Simulation summary

Sr$_{2}$Au$_{3}$Ag$_{4}$ [Fmmm]; PBEsol; density of states within about 0.2 eV of the Fermi energy 0.330 states/eV per atom
ZnTe [P6$_{3}$/mmc], optimized from the NiAs prototype; PBEsol; density of states within about 0.2 eV of the Fermi energy 0.288 states/eV per atom; Fermi-surface average of v$_{F}$ 5.673 10⁵ m/s; total-energy difference E − E_P63/mmc 40.55 meV atom⁻¹
NbVPd6 [P-6m2]; LDA; density of states within about 0.2 eV of the Fermi energy 0.804 states/eV per atom; electron spin polarization in an energy window around E$_{F}$ 16.25 %; largest atomic spin magnetic moment 1.120 Bohr magnetons
SrGeS$_{3}$ [Pm$\bar{3}$m]; SCAN; density of states within about 0.2 eV of the Fermi energy 0.460 states/eV per atom
Ti2CoPd [P4/mmm]; HSE06; density of states within about 0.2 eV of the Fermi energy 0.707 states/eV per atom; Fermi-surface average of v$_{F}$ 3.022 10⁵ m/s
Te$_{3}$As$_{4}$ [R$\bar{3}$m], under biaxial strain of +1.2% in the (0001) plane; r2SCAN+D4 (remark: doubtful: the average over energy may be far from the value at the Fermi level itself, and can even change the other way); density of states within about 0.2 eV of the Fermi energy 0.083 states/eV per atom
Sr2NiAu [P63/mmc]; HSE06; density of states within about 0.2 eV of the Fermi energy 0.603 states/eV per atom
Hf$_{2}$ZrTi$_{3}$Sn$_{3}$ [Amm2]; PBEsol; density of states within about 0.2 eV of the Fermi energy 0.588 states/eV per atom; Hill shear modulus 56.75 GPa; Hill-averaged Young's modulus 147.7 GPa; Hill-averaged Poisson ratio 0.301; polycrystalline P-wave velocity 4.781 km/s; transverse sound velocity v$_{t}$ of the polycrystalline aggregate 2.550 km/s
Mg$_{6}$SnAl [P4/mmm], under biaxial strain of +1.5% in the (100) plane; r2SCAN+D3(BJ); density of states within about 0.2 eV of the Fermi energy 0.397 states/eV per atom
BaIrSiO6 [P312], +2.25% shear strain between [0001] and [11-20]; rev-vdW-DF2; density of states within about 0.2 eV of the Fermi energy 0.649 states/eV per atom; electron spin polarization in an energy window around E$_{F}$ 27.47 %; largest atomic spin magnetic moment 0.793 Bohr magnetons
Sc$_{4}$Co$_{2}$NiZn [R$\bar{3}$m]; WC; density of states within about 0.2 eV of the Fermi energy 0.709 states/eV per atom
rutile IrO$_{2}$, shear strain of +4.5% between the [110] and [001] directions; v2-sregTM; density of states within about 0.2 eV of the Fermi energy 0.490 states/eV per atom
Sc5SnTe4 [I4/m]; WC; density of states within about 0.2 eV of the Fermi energy 0.628 states/eV per atom
AuHgS [Cmcm]; PBEsol; density of states within about 0.2 eV of the Fermi energy 0.526 states/eV per atom
Ti$_{2}$CoAl$_{2}$ [R3m]; PBEsol; density of states within about 0.2 eV of the Fermi energy 0.933 states/eV per atom; electron spin polarization in an energy window around E$_{F}$ -7.52 %; largest atomic spin magnetic moment 0.461 Bohr magnetons
W$_{3}$Si$_{2}$ [P4/mbm], (001) in-plane biaxial strain of +2%, no out-of-plane cell relaxation; optB86b-vdW; density of states within about 0.2 eV of the Fermi energy 0.554 states/eV per atom
AgScInAl [Pmmm], under uniaxial strain of +0.75% in the [010] direction; r2SCAN; density of states within about 0.2 eV of the Fermi energy 0.493 states/eV per atom; Fermi-surface average of v$_{F}$ 6.516 10⁵ m/s; total energy per atom referenced to zero strain 0.328 meV atom⁻¹; σ (uniaxial, tension positive) 0.818 GPa
Ba$_{2}$TaPbO$_{6}$ [P4/mmm]; optB86b-vdW; density of states within about 0.2 eV of the Fermi energy 0.079 states/eV per atom
hexagonal HfB$_{2}$, uniaxially strained by +3% along [1$\bar{1}$00], zero transverse strain; r2SCAN; density of states within about 0.2 eV of the Fermi energy 0.104 states/eV per atom; total energy per atom referenced to zero strain 16.12 meV atom⁻¹; σ (uniaxial, tension positive) 16.93 GPa
InPd$_{6}$Te [P4/mmm]; MVS; density of states within about 0.2 eV of the Fermi energy 0.433 states/eV per atom
Mg$_{2}$Hg$_{2}$S$_{3}$Se [R$\bar{3}$m]; MS0; density of states within about 0.2 eV of the Fermi energy 0.190 states/eV per atom
Ta5Au [C2/m]; r2SCAN+SOC; density of states within about 0.2 eV of the Fermi energy 0.749 states/eV per atom
Rh$_{4}$Ni [R$\bar{3}$m]; PBEsol; density of states within about 0.2 eV of the Fermi energy 1.461 states/eV per atom; electron spin polarization in an energy window around E$_{F}$ -11.63 %; largest atomic spin magnetic moment 0.465 Bohr magnetons
ZrIrZn5 [P4/mmm]; PBEsol; density of states within about 0.2 eV of the Fermi energy 0.381 states/eV per atom